a free-standing (001) film of 6 cation layers cut from polar orthorhombic (Pca21) HfO2, polar axis c, with 1 × (O replaced by 2 Cl) on each face per 26 Å² cell, faces named by its polarization as cut by r²SCAN+rVV10 (remark: not checked against measurements; the film left that phase as it relaxed, and what it became depends on the search) => mean bond distance from O to its 4 nearest-neighbor cations at the surface the polarization points away from 2.18 Å, mean QTAIM charge of O coordinated by 4 cations at the negative-polarization surface -1.36 e